Calculated properties

lithium and tantalum co-doped zinc blende GaN, 12.5 at.% Li and 12.5 at.% Ta on the cation sublattice, zero stress, one Ga36Li6Ta6N48 special quasirandom structure (SQS) / r2SCAN+rVV10 / effective coordination number of N: 3.9 / average bond length of N: 1.955 angstrom
zinc blende AlN with Ca on 4.17% of the cation sites and Sn on 4.17% of the cation sites, stress-free, one quasi-random Al44Ca2Sn2N48 cell / r2SCAN+rVV10 / effective coordination number of N: 3.9 / average bond length of N: 1.904 angstrom
Zn-Ti co-doped h-BN-like GaN (16.7% Zn, 16.7% Ti of cation sites), constrained to be planar, in-plane lattice fixed to that of wurtzite (0001) at 0% biaxial strain, one Ga32Zn8Ti8N48 special quasirandom structure / r2SCAN+rVV10 / effective coordination number of N: 3.2 / average bond length of N: 1.873 angstrom
layered hexagonal (held flat) GaN with Zn on 37.5% of the cation sites and W on 12.5% of the cation sites, stress-free, one quasi-random Ga24Zn18W6N48 cell / r2SCAN+rVV10 (remark: an electronic state is unsure) / effective coordination number of N: 3.6 / average bond length of N: 1.963 angstrom
In-Lu co-doped h-BN-like AlN (4.17% In, 4.17% Lu of cation sites), constrained to be planar, zero stress, one Al44In2Lu2N48 special quasirandom structure (SQS) / r2SCAN+rVV10 / effective coordination number of N: 4.5 / average bond length of N: 1.962 angstrom
vacancy-compensated Zr-doped Al0.75Sc0.25N in the layered hexagonal phase, kept flat, with 6.25% Zr and 2.08% vacancies per cation site, in-plane lattice fixed to that of wurtzite (0001) at 0% biaxial strain, one Al32Sc12Zr3N48 special quasirandom structure / r2SCAN+rVV10 / effective coordination number of N: 3.6 / average bond length of N: 1.912 angstrom
strontium and hafnium co-doped zinc blende AlN, 4.17 at.% Sr and 4.17 at.% Hf on the cation sublattice, zero stress, one Al44Sr2Hf2N48 special quasirandom structure (SQS) / r2SCAN+rVV10 / effective coordination number of N: 3.8 / average bond length of N: 1.905 angstrom
layered hexagonal (held flat) GaN with Mg on 4.17% of the cation sites and Ta on 2.08% of the cation sites, stress-free, one quasi-random Ga45Mg2TaN48 cell / r2SCAN+rVV10 / effective coordination number of N: 3.6 / average bond length of N: 1.946 angstrom
layered hexagonal polymorph of Al0.67Sc0.33N (kept unbuckled) containing 8.33% hafnium in its cation sublattice and 8.33% carbon in its anion sublattice, zero stress, one Al28Sc16Hf4C4N44 special quasirandom structure (SQS) / r2SCAN+rVV10 / effective coordination number of N: 4.4 / average bond length of N: 2.035 angstrom / effective coordination number of C: 4.8 / average bond length of C: 2.069 angstrom
strontium and germanium co-doped zinc blende GaN, 8.33 at.% Sr and 8.33 at.% Ge on the cation sublattice, zero stress, one Ga40Sr4Ge4N48 special quasirandom structure (SQS) / r2SCAN+rVV10 / effective coordination number of N: 3.7 / average bond length of N: 1.948 angstrom
Sr-Sn co-doped h-BN-like GaN (16.7% Sr, 16.7% Sn of cation sites), constrained to be planar, zero stress, one Ga32Sr8Sn8N48 special quasirandom structure (SQS) / r2SCAN+rVV10 / effective coordination number of N: 3.2 / average bond length of N: 1.999 angstrom